DFT results

Ho2O3(100) (Ia-3)/TaON(100) (P2_1/c) by r2SCAN+rVV10 => interfacial work of separation 1.68 J/m2, minimum distance across the interface d_min 1.80 angstrom, dipole potential step across the interface -0.517 eV
Fe(110) (Im-3m)/W(100) (Im-3m), coincidence cell 4 by r2SCAN+rVV10 => interfacial work of separation 5.22 J/m2, minimum distance across the interface d_min 2.50 angstrom, ΔΦ (Fe relative to W) 0.692 eV
Mg(10-10) (P6_3/mmc)/Nb4O5(101) (P4_2/nmc) by r2SCAN+rVV10 => interfacial work of separation 1.69 J/m2, minimum distance across the interface d_min 1.95 angstrom, ΔΦ (Mg relative to Nb4O5) 0.465 eV
Co(100) (Fm-3m)/BaTiO3(100) (P4mm) by r2SCAN+rVV10 (remark: this method failed a lab check: work of separation) => interfacial work of separation 1.99 J/m2